DFT results

reaction TaH3Cp2(g) + 6 SiH2I2(g) → TaSi2(s) + cyclo[CH(SiH3)CHCHCHCH](g) + 3 SiI4(g) + 5/3 CH3CCH(g) + 31/6 H2(g) by rev-vdW-DF2 (remark: this method missed its lab check, putting depositions too far uphill) → ΔEel for the reaction 1.40 eV, ΔG at 200 °C with each gas at 1 bar -0.78 eV, ΔG at 300 °C with each gas at 1 bar -1.21 eV, ΔG at 400 °C with each gas at 1 bar -1.64 eV
the reaction TiI4(g) + Si2Cl6(g) + 5 H2(g) → TiSi2(s) + 6 HCl(g) + 4 HI(g) by r2SCAN+rVV10//rev-vdW-DF2 (remark: this method missed its lab check, putting depositions too far uphill) → ΔEel for the reaction 7.65 eV, ΔG at 200 °C with each gas at 1 bar 5.39 eV, ΔG at 300 °C with each gas at 1 bar 4.94 eV, ΔG at 400 °C with each gas at 1 bar 4.51 eV
reaction 2 Ni(iPr-amd)2(g) + SiHCl3(g) + 7 H2(g) → Ni2Si(s) + 4 CH3CH(CH3)NCHCH3(g) + 6 C2H4(g) + 3 HCl(g) + 4 NH3(g), iPr-amd: N,N'-diisopropylacetamidinate by r2SCAN+rVV10//rev-vdW-DF2 (remark: this method missed its lab check, putting depositions too far uphill) → ΔEel for the reaction 3.27 eV, ΔG at 200 °C with each gas at 1 bar -3.05 eV, ΔG at 300 °C with each gas at 1 bar -4.41 eV, ΔG at 400 °C with each gas at 1 bar -5.74 eV
reaction Co(acac)2(g) + 4 Zn(C2H5)2(g) → Co(s) + 4 Zn(g) + 2 CH3CCH(g) + 8 C2H4(g) + 4 CO(g) + 7 H2(g), acac: acetylacetonate by r2SCAN+rVV10//rev-vdW-DF2 (remark: this method missed its lab check, putting depositions too far uphill) → ΔEel for the reaction 21.27 eV, ΔG at 200 °C with each gas at 1 bar 6.13 eV, ΔG at 300 °C with each gas at 1 bar 3.43 eV, ΔG at 400 °C with each gas at 1 bar 0.74 eV